mBEEF run on TiRuSi [Pnma], +2% uniaxial strain along [010], other dimensions held finished: theoretical energy gap = 0.00 eV
rev-vdW-DF2 run on Ge₂MnTe₄ [R3̄m], +1.5% biaxial strain in the (0001) plane, other dimensions held (remark: doubtful) finished: strain energy = 3.076 meV atom⁻¹